Simulation summary

r²SCAN predicts that rhombohedral Ca₃ZrTa₃N₈ (space group R3̄m) has a total DOS at the Fermi energy calculated with SOC of 0.15 per eV per atom and a cohesive energy including spin-orbit coupling of 6.29 eV/atom.
r²SCAN predicts that trigonal Sc₄Hf₃Zr₂ (space group P3m1) has a nearest-neighbour bond length d(Sc–Zr) of 3.02 Å, a nearest-neighbour bond length d(Hf–Zr) of 3.08 Å and a nearest-neighbour bond length d(Sc–Hf) of 3.10 Å.
r²SCAN predicts that cubic SrGd₂O₄ (space group Fd3̄m) has a bulk modulus B_0 of 111 GPa.
r²SCAN gives V3Co3Pt2 (space group Pmmm) a reflectivity at 450 nm of 63 %, a reflectivity at 550 nm of 62 %, a reflectivity at 633 nm of 60 % and a reflectivity at 650 nm of 59 %.
r²SCAN predicts that orthorhombic Sc₃Hf₂Al₃ (space group Immm) has a lightness in the CIE L*a*b* color space of 80, a CIELAB a* (+ red, − green) of -2, a b* (CIELAB color) of 1 and a C* of 2.
r²SCAN gives tetragonal ordered Ba₀.₂₅Ca₀.₇₅Mg (space group P4/mmm) an absorption cross section per unit volume of a small sphere in water from 400 to 700 nm of 32 μm²/μm³ and an absorption cross section per unit volume of a small sphere in water from 700 to 1350 nm of 8.8 μm²/μm³.
r2SCAN+rVV10 shifted to the HSE06 gap predicts that RbAgCu2Cl4 (space group I222) has a n (E ∥ a, λ = 589 nm) of 1.88, a RI at 589 nm (along b) of 1.84 and a refractive index along the c axis at 589 nm of 1.85.
r2SCAN+rVV10 gives Tl2HfI4Cl2 (space group C2/m) an effective mass of holes in the b direction of 0.57 m₀, a m_h* along c of 0.72 m₀ and a m_h* normal to the bc plane of 14 m₀.